According to DD-PBE0 on HSE06 geometries, a complex of substitutional Au and substitutional N (AuSi–NSi) in diamond cubic Si (space group No. 227) (charge +1, spin 1/2, about C1 symmetry, nucleus: Si with 4 Si at 2.35 to 2.36 Å, 3.76 Å from the atom with the most spin) has a net spin on the atom (in its Voronoi cell) of 0.034 electrons.